Simulation summary

Task: estimate the HSE06+rVV10 on r2SCAN+rVV10 geometries result for a single Sn atom on free-standing graphene with a mono-H-terminated divacancy (4 rim atoms, one H each) (remark: the same calculation in r2SCAN+rVV10 missed its lab check).
Answer: E_sheet + E_free atom − E_sheet+atom at the most stable site 1.31 eV, energy at the penetration transition state, referenced to the free atom 1.59 eV, lowest-energy-site energy with respect to an adatom on the pristine monolayer -0.85 eV and relative energy of the pass-through transition state (zero: adatom on pristine sheet) 2.04 eV

Q: What does r2SCAN ΔSCF on r2SCAN+rVV10 geometries give for a C atom (bonded to 2 O and C, and to N of the surface) of intact adsorbed CF3COOH on bare TiN(100) (coverage 0.86 per nm²) (remark: not checked against measurements; at best metastable, as a reacted form is lower)?
A: The C 1s binding energy shift with respect to C bound to 2 O and another C in gaseous CF3COOH (adsorbate-free surface's work function added) is -4.27 eV, the C 1s BE shift due to initial-state effects (reference: C attached to 2 O and one other C in an isolated CF3COOH molecule, after addition of the work function of the surface without adsorbate) is -0.94 eV and the final-state part of ΔBE(C 1s) vs. C bonded to 2 O and C in CF3COOH(g) (work function Φ of the adsorbate-free surface added) is -3.33 eV.

Task: estimate the rev-vdW-DF2 result for cyclo-C(CHCH2)CHCHCHCHCH adsorbed on Mo(111).
Answer: minimum adsorbate–surface C–Mo distance 2.20 angstrom and longest carbon-carbon bond length in the adsorbate 1.47 angstrom

Task: estimate the r2SCAN+rVV10 result for SiH4 adsorbed on zinc-blende ZnS(110), with one H2S for each top Zn, a third of them split into SH and H (not dissociated, surface concentration 0.82E14 cm-2) (remark: the surface is metastable, as it has a lower form).
Answer: energy cost of deforming the surface to its adsorbed geometry 0.00 eV, adsorbate distortion energy 0.00 eV, interaction energy of adsorbate and substrate frozen in their adsorbed geometries -0.26 eV, nonlocal correlation contribution to the adsorption energy (dispersion) -0.14 eV, zero-point energy change upon adsorption (ΔZPE) 0.04 eV and highest harmonic vibrational frequency of the adsorbate 2252 1/cm

Q: What does rev-vdW-DF2 give for the formation of AlCl2* and CH3CH(CH2)CH3* from Al(CH3CH(CH2)CH3)Cl2* on the RuAl(100) surface terminated by aluminum?
A: The stretched Al-C bond length in the TS geometry (bond breaking) is 3.76 angstrom, the transition-state imaginary-mode wavenumber with immobile slab atoms, sign dropped is 130 1/cm, the q_Bader(ads) at the TS is -0.60 e and the E_ZPE(TS) − E_ZPE(IS) is -0.06 eV.

Task: estimate the r2SCAN+rVV10 + transition-state theory with a kT/h prefactor result for near-interface V_O for SiO2 on the polar c-plane faces of 4H-SiC (5.2 Å into the amorphous SiO2 from interface 1, the Si face, (0001), of 4H-SiC against SiO2, total charge 0, reaction: Si-Si + H2O → Si-OH + H-Si) (remark: one path at one site in one model; not checked against measurements).
Answer: log₁₀ of the forward reaction rate (s⁻¹) including zero-point energy at 125 °C -1.3, log₁₀ of the forward reaction rate (s⁻¹) including zero-point energy at 400 °C 4.7, common logarithm of the zero-point-corrected back-reaction rate in s⁻¹ at 125 °C -26.8 and common logarithm of the zero-point-corrected back-reaction rate in s⁻¹ at 400 °C -10.3

Q: What does a collision-limit estimate on r2SCAN-D4//PBE0-D3(BJ) give for the gas-phase reaction AuMe3(vtms) → AuMe3 + SiMe3(vinyl) (vtms: vinyltrimethylsilane) (remark: not checked against measurements)?
A: The common logarithm of an upper bound on the high-pressure-limit rate constant in s⁻¹ at 200 °C is 10.5 and the common logarithm of an upper bound on the high-pressure-limit rate constant in s⁻¹ at 300 °C is 12.1.

Task: estimate the ωB97X-D3(BJ) result for the VH(O)Cl2···AlH2Cl product complex formed by gas-phase ligand exchange between VOCl3 and AlH3 (spin multiplicity 1).
Answer: Al–Cl separation for the bond created by the reaction 2.08 angstrom and bond order (Mayer) of the Al–Cl bond formed on going from reactants to products 1.21

Q: What does CCSD(T)//ωB97X-D3(BJ) give for the ionizing collision of an electron with a free SiF2I2 molecule producing SiF2I + I⁺ + 2e (remark: not checked against measurements)?
A: The reaction threshold energy from thermochemistry at 0 K is 13.40 eV.

Q: What does ωB97X-D3(BJ) give for gaseous TaEtCl4⁻ (doublet, anion of: tetrachloro(ethyl)tantalum)?
A: The center–ligand internuclear distance R(Ta–C) is 2.147 angstrom, the shortest central atom–ligand distance d(Ta–Cl) is 2.347 angstrom, the longest centre–ligand distance r_max(Ta–Cl) is 2.419 angstrom, the smallest angle between Ta–C and Ta–Cl bonds at the same Ta atom is 89 °, the largest carbon–tantalum–chlorine bond angle is 119 ° and the Cl-Ta-Cl bond angle (min.) is 90 °.

Task: estimate the r2SCAN on r2SCAN+rVV10 geometries result for intact adsorbed GaMe3 on amorphous Al2O3 with 7.2 OH per nm² (coverage 0.90 per nm²) (remark: one small patch, and a learned potential made the glass; the surface is metastable, as it has a lower form; a bond of the surface opens).
Answer: adsorbate-induced vacuum level shift relative to the adsorbate-free surface 0.52 eV

Task: estimate the PBEsol result for Ca- and Mo-codoped o-ZrO2 (Pca2₁), Ca at 3.12% and Mo at 3.12% of the cation sublattice (σ = 0, single SQS configuration, Zr30CaMoO64) (remark: not checked against measurements).
Answer: a-axis length 5.261 angstrom, unit-cell parameter b 5.054 angstrom and cell length c 5.077 angstrom

Q: What does PBEsol give for antipolar o-ZrO2 (Pbca) doped with 3.12 cat.% Y and with F on 1.56% of the anion sites (σ = 0, single SQS configuration, Zr31YO63F) (remark: not checked against measurements)?
A: The relative energy (polar Pca2_1 phase = 0) is -10.0 meV per formula unit.

Q: What does a mean-field microkinetic model on rev-vdW-DF2 (worse than guessing on published processes) give for the thermal ALD cycle Ni(CH2CHCH2)2 → purge → Si3H8 → purge for NiSi on the Ni/Si-terminated (111) surface of NiSi (doses: 10 Pa for 2 s then 100 Pa for 10 s, with 5 s purges) (remark: this model missed its lab check; growth from the precursor alone may be false; the model has no sink for the precursor's carbon, so any that stays limits growth; no growth of NiSi, with solid C favoured; that may be false, as this functional puts deposition too far uphill; not yet steady)?
A: The net Ni growth per cycle at 100 °C is 0.00 atoms/nm² and the net Si growth per cycle at 100 °C is 0.013 atoms/nm².

Q: What does rev-vdW-DF2 give for atomic fluorine on Cu(111) (weakest-bound of 5 F_ads per cell (9.9 nm⁻²), lowest-energy site, the rest coadsorbed)?
A: The maximum host-atom displacement induced by all F atoms in the cell is 0.09 angstrom and the energy cost of the host-lattice distortion caused by all F atoms in the cell together is 0.15 eV.

Q: What does r2SCAN-D4//PBE0-D3(BJ) give for the gas-phase reaction TaCl5(NH3) → TaCl5 + NH3 (remark: not checked against measurements)?
A: The DH_298 (bond dissociation enthalpy) is 111.7 kJ/mol.

Task: estimate the HSE06 ΔSCF on r2SCAN geometries result for Bi on Si's site in β-Si3N4 (P63/m) (charge -1, atom: N with 2 Si at 1.62 Å, 1.8 Å from the defect) (remark: such values missed their lab check).
Answer: N 1s BE shift referenced to the same crystallographic site in the pristine host -3.12 eV and N 1s BE shift referenced to the mean over N sites in the pristine host -3.43 eV

Task: estimate the r2SCAN+rVV10 with HSE06 band edges result for Cl_Te in ZnTe (remark: such peaks were too low in GaN; this method missed its lab check on levels).
Answer: free-to-bound emission peak (radiative hole capture, initial q = -1) 0.80 eV

Task: estimate the LAK on r2SCAN geometries result for a Zn atom (bonded to 4 O; 3.43 Å from the defect) at an O vacancy (charge +2; the missing O was bonded to 3 In and 1 Zn; nearest metals In at 2.2 Å, In at 2.6 Å, Zn at 2.7 Å, In at 2.7 Å and In at 3.3 Å) in In-Ga-Zn oxide (amorphous, 2:1:1 metal atomic ratio) (remark: such values missed their lab check; a learned potential made the glass; includes a lasting rearrangement of the glass).
Answer: ⁶⁷Zn quadrupolar coupling constant C_Q 10.7 MHz

Task: estimate the transition-state theory on ωB97M-V//r2SCAN+rVV10 result for the reaction [C2H3O2]* + Hf(NMe2)4 → NMe2* + [C2H3O2]Hf(NMe2)3 (Hf(NMe2)4 = tetrakis(dimethylamido)hafnium) at a full inhibitor layer of acetic acid (bound by AcOH + OH* → C2H3O2* + H2O; 3.4 per nm²) on amorphous SiO2 with 4.1 OH per nm² (1.45 nm² cell, gas at 10 Pa) (remark: not checked against measurements; from a constrained structure, not a true saddle; one patch of a glass that a learned potential made; the slab has a lower form; with estimated vibrations).
Answer: log10 of the site-normalised net rate (s⁻¹) at 150 °C, parallel reactions not considered 4.1, log10 of the site-normalised net rate (s⁻¹) at 250 °C, parallel reactions not considered 4.0 and log10 of the site-normalised net rate (s⁻¹) at 350 °C, parallel reactions not considered 3.1

Q: What does LAK on r2SCAN geometries give for an In atom (bonded to 4 O; to 5 O without the defect; 3.97 Å from the defect) at an O vacancy holding two H (charge +2; as one H on metal and a hydroxyl; the missing O was bonded to 2 Ga and 1 Zn; nearest metals Ga at 1.8 Å, Zn at 1.9 Å, Ga at 2.4 Å, In at 2.8 Å and Zn at 3.6 Å) in a-InGaZnO4 (cooling rate 270 K/ps) (remark: such values missed their lab check, which had only other elements; a learned potential made the glass; includes a lasting rearrangement of the glass)?
A: The ¹¹⁵In quadrupolar coupling constant C_Q is -272 MHz.

Q: What does harmonic transition-state theory on RPBE//rev-vdW-DF2 give for the surface reaction SiH3N(C(CH3)(NCH(CH3)2))(CH(CH3)2)(ads) → SiH2N(C(CH3)(NCH(CH3)2))(CH(CH3)2)(ads) + H(ads) on CoSi(100) with Co/Si termination (remark: it probably has a faster way to split)?
A: The base-10 logarithm of the forward reaction rate constant in s⁻¹ at 200 °C is 11.0, the base-10 logarithm of the forward reaction rate constant in s⁻¹ at 300 °C is 11.5, the base-10 logarithm of the forward reaction rate constant in s⁻¹ at 400 °C is 11.8, the log10 of the reverse rate coefficient in s⁻¹ per surface site at 300 °C, for unit coverages of the reacting species is 9.4 and the log10 of the reactive uptake coefficient per gas-surface collision at T = 300 °C is -7.0.

Q: What does rev-vdW-DF2 give for Al(CH3)ClF on the γ-TiAl(110) surface terminated by Al?
A: The adsorption-induced change in zero-point energy is 0 eV, the sum of net atomic Bader charges over the adsorbate is -1.03 e, the work function shift on adsorption at 1 adsorbate per 1.37 nm² is 0.32 eV and the highest harmonic wavenumber of the adsorbate is 2999 1/cm.

Task: estimate the harmonic transition-state theory on optB88-vdW//rev-vdW-DF2 result for the surface reaction H2O(ads) + Cl(ads) → HCl(ads) + OH(ads) on the Si-terminated (011) surface of MnP-type RhSi (lattice parameters b < a < c) (remark: the same calculation in rev-vdW-DF2 missed its lab check on barriers; a lower minimum lies just before the saddle).
Answer: log10 of the forward rate constant in site⁻¹ s⁻¹ at 200 °C and unit coverages 8.9, log10 of the forward rate constant in site⁻¹ s⁻¹ at 300 °C and unit coverages 9.5 and log10 of the forward rate constant in site⁻¹ s⁻¹ at 400 °C and unit coverages 9.8

Q: What does r²SCAN give for an O atom (bonded to 1 In and 3 Zn; 2.77 Å from the defect) at interstitial H (charge -1; as a hydroxyl; nearest metals Zn at 2.4 Å, Zn at 2.5 Å, In at 2.7 Å, Zn at 2.9 Å and Zn at 3.3 Å) in In-Ga-Zn oxide (amorphous, 5:1:6 metal atomic ratio) (remark: not checked against measurements; a learned potential made the glass; it may ionize in a larger cell; metals trap two of the electrons, and in HSE06 such forms are almost never as stable as charge +1; without the cell's charged background, about 0.2 eV higher per unit of positive charge; with the core hole its sign may differ)?
A: The initial-state oxygen 1s core-electron binding energy minus its mean value in the film without defects is -0.22 eV and the initial-state chemical shift of the O 1s XPS binding energy from the same atom's defect-free value is -0.06 eV.

Task: estimate the ωB97M-V/SMD//B3LYP-D4 result for the wet-etch step in which aqueous F⁻ with NH4⁺ cleaves the Si-Si bond of Si(SiH3)F2-SiH3 (cluster model of Si) (3 extra explicit H2O, [preassociated etchant] = 1 M, associative mechanism) (remark: this method missed its lab check).
Answer: ΔG‡ at 25 °C (maximum rise in G from the reactants or any prior minimum) 61.5 kJ/mol and lg(k/s⁻¹) per bond from Eyring theory at 25 °C and c(preassociated etchant) = 1 mol/L 2.0

Task: estimate the ωB97X-D3(BJ) result for gaseous SiH2Cl2 (name: dichlorosilane (DCS)).
Answer: zero-point vibrational energy (ZPVE) 0.567 eV, minimum harmonic frequency ω_min 189 1/cm and max. harmonic vib. freq. 2316 1/cm

Task: estimate the r2SCAN+rVV10 result for the removal of one surface atom as SiBr(g) on (2×1) Si(100) with H on every dimer atom, one each, after 5.1 nm⁻² of the H is displaced by Br (surface area of 1.18 nm² per cell) (remark: not checked against measurements; an upper bound).
Answer: minimum removal energy over the sites sampled, any ligands coming from the surface 6.19 eV

Q: What does r2SCAN-D4//ωB97X-D3(BJ) give for dissociative electron ionisation of an isolated CdBr2 molecule into CdBr⁺, atomic bromine and 2 outgoing electrons (remark: not checked against measurements)?
A: The reaction threshold energy from thermochemistry at 0 K is 11.98 eV.

Task: estimate the scalar-relativistic CCSD(T) result for an isolated pair of neutral Al and Cr atoms (lowest electronic state found, classical scattering by the repulsive part of the potential, by centre-of-mass energy) (remark: not checked against measurements; less sure, as one determinant describes the pair poorly).
Answer: momentum-transport cross section for collisions at 100 eV 3.04 Å², momentum-transport cross section for collisions at 300 eV 1.74 Å², momentum-transport cross section for collisions at 1000 eV 0.782 Å² and momentum-transport cross section for collisions at 3000 eV 0.353 Å²

Task: estimate the HSE06 result for V_N in Si2N2O (Cmc21) (most stable geometry for each charge state) (remark: the same atoms are lower as another defect; the supercell may bias an open shell's anisotropy; not checked against measurements).
Answer: (+1/0) charge transition level above the VBM at -1.5% hydrostatic volume change 3.044 eV, (+1/0) charge transition level above the VBM at +1.5% hydrostatic volume change 2.939 eV, (+1/0) charge transition level above the VBM at +2% biaxial strain in the (001) plane 2.728 eV, (+1/0) charge transition level above the VBM at -1% strain under uniaxial stress along [100] 3.018 eV and (+1/0) charge transition level above the VBM at +1% strain under uniaxial stress along [100] 2.950 eV

Task: estimate the r2SCAN + Boltzmann transport with a constant mean free path result for SnMo6Se8 (R-3) (r2SCAN structure) (remark: this method missed its lab check; the mean Hall coefficient's sign depends on the scattering that is assumed; the bands' parts of the mean Hall coefficient nearly cancel, so unequal scattering could change even its sign).
Answer: ordinary low-field Hall coefficient RH for B ∥ a at 295 K (negative for electrons) 6.45 ×10⁻¹⁰ m³/C, RH (ordinary, B → 0, B ∥ c, T = 295 K, negative if electron-like) -2.01 ×10⁻¹⁰ m³/C and ordinary ⟨RH⟩ (295 K, B → 0, orientation average) 3.63 ×10⁻¹⁰ m³/C